{"compound": "ZrTi₂SSe₅", "space_group": "No. 156", "method": "rVV10", "elastic constant C33 [GPa]": 44.77, "elastic constant C44 [GPa]": 12.39, "Poisson's ratio (Hill average)": 0.242}
{"compound": "SrPt₂In₂", "space_group": "No. 139", "method": "PBEsol", "elastic constant C33 [GPa]": 144.7, "elastic constant C44 [GPa]": 24.22, "Drude plasma energy (mean over directions) [eV]": 5.851, "Drude plasma energy (in the basal plane) [eV]": 5.996, "Drude plasma energy (along c) [eV]": 5.549, "resistivity times mean free path, ρλ (mean over directions) [10⁻¹⁶ Ω m²]": 11.53}
{"compound": "ScZr2ZnN", "space_group": "P4/mmm", "method": "PBEsol", "elastic constant C33 [GPa]": 260.9, "elastic constant C44 [GPa]": 84.63, "Poisson's ratio (Hill average)": 0.232, "longitudinal speed of sound in a polycrystal [km/s]": 6.588, "transverse speed of sound in a polycrystal [km/s]": 3.890, "elastic Debye temperature [K]": 501.5}
{"compound": "Ta₂Rh₂In", "space_group": "No. 139", "method": "PBEsol", "elastic constant C33 [GPa]": 181.3, "elastic constant C44 [GPa]": 72.94, "Drude plasma energy (mean over directions) [eV]": 3.589, "Drude plasma energy (in the basal plane) [eV]": 3.639, "Drude plasma energy (along c) [eV]": 3.488, "resistivity times mean free path, ρλ (mean over directions) [10⁻¹⁶ Ω m²]": 13.46}
{"compound": "Lu₃SeS₂", "space_group": "No. 164", "method": "PBEsol", "elastic constant C33 [GPa]": 132.8, "elastic constant C44 [GPa]": 84.04, "Drude plasma energy (mean over directions) [eV]": 5.568, "Drude plasma energy (in the basal plane) [eV]": 5.706, "Drude plasma energy (along c) [eV]": 5.282, "resistivity times mean free path, ρλ (mean over directions) [10⁻¹⁶ Ω m²]": 12.49}
{"compound": "Rb2SrO2", "space_group": "P-3m1", "method": "r2SCAN", "elastic constant C33 [GPa]": 3.42, "elastic constant C44 [GPa]": 0.79, "Poisson's ratio (Hill average)": 0.237}
{"compound": "ScTi₃Sb₂P₂", "space_group": "No. 156", "method": "PBEsol", "elastic constant C33 [GPa]": 183.8, "elastic constant C44 [GPa]": 109.5, "Poisson's ratio (Hill average)": 0.268, "longitudinal speed of sound in a polycrystal [km/s]": 5.923, "transverse speed of sound in a polycrystal [km/s]": 3.336, "elastic Debye temperature [K]": 419.6}
{"compound": "Ta₂NbW₃C₃", "space_group": "No. 156", "method": "PBEsol", "elastic constant C33 [GPa]": 537.6, "elastic constant C44 [GPa]": 155.0, "Poisson's ratio (Hill average)": 0.258, "longitudinal speed of sound in a polycrystal [km/s]": 5.935, "transverse speed of sound in a polycrystal [km/s]": 3.389, "elastic Debye temperature [K]": 477.6}
{"compound": "Nb₇Au", "space_group": "No. 123", "method": "HSE06", "elastic constant C33 [GPa]": 315.2, "elastic constant C44 [GPa]": 64.09, "Poisson's ratio (Hill average)": 0.347, "longitudinal speed of sound in a polycrystal [km/s]": 5.275, "transverse speed of sound in a polycrystal [km/s]": 2.553, "elastic Debye temperature [K]": 327.6}
{"compound": "CaMgAu₂Al", "space_group": "No. 119", "method": "PBEsol", "elastic constant C33 [GPa]": 119.6, "elastic constant C44 [GPa]": 23.51, "Drude plasma energy (mean over directions) [eV]": 5.966, "Drude plasma energy (in the basal plane) [eV]": 6.161, "Drude plasma energy (along c) [eV]": 5.555, "resistivity times mean free path, ρλ (mean over directions) [10⁻¹⁶ Ω m²]": 11.01}
{"compound": "HfV₃Al₂C₂", "space_group": "No. 156", "method": "PBEsol", "elastic constant C33 [GPa]": 304.8, "elastic constant C44 [GPa]": 138.6, "Poisson's ratio (Hill average)": 0.200, "longitudinal speed of sound in a polycrystal [km/s]": 7.128, "transverse speed of sound in a polycrystal [km/s]": 4.365, "elastic Debye temperature [K]": 613.5}
{"compound": "BaPdSbO6", "space_group": "P312", "method": "PBEsol", "elastic constant C33 [GPa]": 105.8, "elastic constant C44 [GPa]": 33.03, "Poisson's ratio (Hill average)": 0.332, "longitudinal speed of sound in a polycrystal [km/s]": 5.004, "transverse speed of sound in a polycrystal [km/s]": 2.509, "elastic Debye temperature [K]": 337.3}
{"compound": "CsNa₂ScCl₆", "space_group": "No. 146", "method": "PBEsol", "elastic constant C33 [GPa]": 28.19, "elastic constant C44 [GPa]": 5.91, "Poisson's ratio (Hill average)": 0.323, "longitudinal speed of sound in a polycrystal [km/s]": 3.064, "transverse speed of sound in a polycrystal [km/s]": 1.565, "elastic Debye temperature [K]": 172.4}
{"compound": "TiWCAs", "space_group": "No. 187", "method": "PBEsol", "elastic constant C33 [GPa]": 361.7, "elastic constant C44 [GPa]": 139.3, "Poisson's ratio (Hill average)": 0.274, "longitudinal speed of sound in a polycrystal [km/s]": 6.106, "transverse speed of sound in a polycrystal [km/s]": 3.406, "elastic Debye temperature [K]": 481.3}
{"compound": "Ag₄Sn", "space_group": "No. 87", "method": "PBEsol", "elastic constant C33 [GPa]": 125.5, "elastic constant C44 [GPa]": 39.16, "Poisson's ratio (Hill average)": 0.383, "longitudinal speed of sound in a polycrystal [km/s]": 3.704, "transverse speed of sound in a polycrystal [km/s]": 1.616, "elastic Debye temperature [K]": 208.0}
{"compound": "HfZr₃Ge₂N₂", "space_group": "No. 156", "method": "PBEsol", "elastic constant C33 [GPa]": 274.4, "elastic constant C44 [GPa]": 125.2, "Poisson's ratio (Hill average)": 0.282, "longitudinal speed of sound in a polycrystal [km/s]": 5.833, "transverse speed of sound in a polycrystal [km/s]": 3.214, "elastic Debye temperature [K]": 429.2}